{"compound": "amorphous Al₂O₃ with 7.2 OH groups/nm²", "system": "C atom (in a molecule with no bond to the surface; bonded to 3 H and Pt; one of 3 alike) of intact adsorbed Pt(MeCp)Me3, adsorption density 0.90 nm⁻²", "method": "PBEsol ΔSCF on r2SCAN+rVV10 geometries", "remark": "its lab check passed, but had no case like this; one small patch, and a learned potential made the glass; the surface is metastable, as it has a lower form", "binding energy E_b of the carbon 1s level with respect to the vacuum level of the surface without adsorbates (calibrated to one measured line) [eV]": 288.77}
{"compound": "bare Ir(111)", "system": "reaction OMe* → O* + CH3* (ligand's decomposition on a metal; following MeOH → OMe* + H), 1.02 nm² cell", "method": "r2SCAN+rVV10", "R(O-C) in the transition-state geometry, bond broken [angstrom]": 1.87, "lower bound on the imaginary frequency of the transition state [1/cm]": 648}
{"compound": "hydroxylated monoclinic HfO2(-111), with 2.3 terminal OH and 2.3 bridging OH per nm²", "system": "band of the O-H stretch of OH bonded to Hf (one mode per cell) at the reacting site before the step O-H* + InMe3 → O-InMe2* + CH4, 1.3 nm² cell", "method": "rev-vdW-DF2", "avg. bond length (stretching bonds) [angstrom]": 0.972}
{"compound": "RhCl(PF₃)₂* → Rh(PF₃)₂* + Cl* on Rh(100)", "method": "harmonic transition-state theory on r2SCAN+rVV10//rev-vdW-DF2", "remark": "the same calculation in rev-vdW-DF2 missed its lab check on barriers; a bond is so stretched that an adsorbate may be little more than its pieces; it probably has a faster way to split", "decadic logarithm of the forward rate coefficient in s⁻¹ at 200 °C": 9.7, "decadic logarithm of the forward rate coefficient in s⁻¹ at 300 °C": 10.1, "decadic logarithm of the forward rate coefficient in s⁻¹ at 400 °C": 10.4}
{"compound": "monoclinic (P21/c) HfO2 with Y on 12.5% of the cation sites and compensating vacancies on 3.12% of the O sites", "system": "clamped to the polar phase's (001) plane at +2% biaxial strain, in its own lowest orientation, one quasi-random Hf28Y4O62 cell", "method": "LDA", "remark": "not checked against measurements", "smallest pseudocubic lattice constant [angstrom]": 5.110, "length of the middle pseudocubic axis [angstrom]": 5.117, "long-axis lattice parameter of the pseudocubic cell [angstrom]": 5.291}
{"compound": "c-Si", "system": "Cl interstitial, defect charge 0, electron spin 1/2, point symmetry ~C2", "method": "DD-PBE0 on HSE06 geometries", "remark": "the cell is far too small for this state; sensitive to the k-mesh", "net spin magnetization summed over all Cl sites [electrons]": 0.01, "net spin magnetization summed over all Si sites [electrons]": 0.99}
{"compound": "gaseous GeH(CF3)", "system": "name: hydrido(trifluoromethyl)germanium", "method": "G0W0@ωB97X-D3(BJ)//ωB97X-D3(BJ)", "E_B of occupied level 1 (numbered from the HOMO, degenerate levels grouped) [eV]": 10.1, "E_B of occupied level 2 (numbered from the HOMO, degenerate levels grouped) [eV]": 11.8, "E_B of occupied level 3 (numbered from the HOMO, degenerate levels grouped) [eV]": 14.9, "E_B of occupied level 4 (numbered from the HOMO, degenerate levels grouped) [eV]": 15.5, "E_B of occupied level 5 (numbered from the HOMO, degenerate levels grouped) [eV]": 16.5, "E_B of occupied level 6 (numbered from the HOMO, degenerate levels grouped) [eV]": 16.7}
{"compound": "amorphous Ga2O3", "system": "Ga atom (neighbours O at 1.83, 1.86 and 1.87 Å; H at 1.63 Å; nearest metal Ga at 3.09 Å; 1.63 Å from the defect) at interstitial H (charge -1; as H on metal; nearest metals Ga at 1.6 Å, Ga at 1.8 Å, Ga at 3.3 Å, Ga at 3.3 Å and Ga at 3.4 Å)", "method": "LAK on r2SCAN geometries", "remark": "such values missed their lab check; a learned potential made the glass; usually not the lowest form at this charge", "C_Q(⁷¹Ga) [MHz]": 14.6, "quadrupolar asymmetry": 0.42}
{"compound": "single Zr adatom at a close-packed step of Pt(100)", "method": "r2SCAN+rVV10", "remark": "the adatom is metastable, as it's lower once it enters or rearranges the surface", "distance to the nearest Pt atom at the step's foot [angstrom]": 2.58, "Bader partial charge at the base of the step [e]": 1.78, "Hirshfeld local magnetic moment magnitude at the bottom of the step [μB]": 0.00}
{"compound": "Ru(0001) with no preadsorbed species", "system": "band of the antisymmetric Ru-O stretch of O bonded to three Ru (3 modes per cell) at the reacting site after the step RuO4 → RuO3* + O*, cell area 1.0 nm²", "method": "r2SCAN+rVV10", "remark": "such values missed their lab check in r2SCAN+rVV10; the product may have lower forms", "lowest harmonic normal-mode frequency within the band [1/cm]": 417, "ω_harm (highest mode of the band) [1/cm]": 434}
{"compound": "amorphous SiO₂ with a surface OH density of 4.1 nm⁻²", "system": "reaction O-H* + O-Nb(OEt)4* → (O)2Nb(OEt)3* + EtOH (later ligand exchange; following O-H* + Nb(OEt)5 → O-Nb(OEt)4* + EtOH; the grafted Nb is bonded to one O and one OH of the surface), 1.45 nm² supercell", "method": "transition-state theory on r2SCAN+rVV10", "remark": "this method missed its lab check on barriers; one patch of a glass that a learned potential made; the products lie above the transition state", "log₁₀(k/s⁻¹) for barrier crossing at 100 °C": 8.9, "log₁₀(k/s⁻¹) for barrier crossing at 200 °C": 9.6, "log₁₀(k/s⁻¹) for barrier crossing at 300 °C": 10.1, "log₁₀(k/s⁻¹) for barrier crossing at 400 °C": 10.4}
{"compound": "a shorted capacitor of tetragonal (P4mm) BaTiO3 (001) between Pt(001) electrodes", "system": "17 cation planes thick, ending in BaO, at -3% biaxial strain, fcc Pt strained to fit the film, abrupt single-domain model", "method": "PBEsol with a finer k-mesh on r2SCAN+rVV10 geometries", "remark": "the same calculation in HSE06 missed its lab check", "electron barrier height for polarization directed away from the interface [eV]": 0.35, "electron injection barrier at the electrode to which the polarization points [eV]": 0.68, "hole barrier height for polarization directed away from the interface [eV]": 1.54, "hole barrier height for polarization directed toward the interface [eV]": 1.21}